| Formula | Space group | Theory | Remark | top zone-centre optical mode [cm⁻¹] |
|---|---|---|---|---|
| Fr2PIBr4 | I4mm | DFT (PBEsol) | without LO-TO splitting | 326 |